rev-vdW-DF2 with HSE06 band edges run on Ge, C interstitial (C_i), Δμi = 0 for all elements, relative to the elemental phases (remark: an unsure finite-size correction; a lower state may be missing; not checked against measurements) finished: formation energy ΔEf with the Fermi level at the center of the bandgap = 4.58 eV, favored charge state for the Fermi level at the gap center = 0.00 e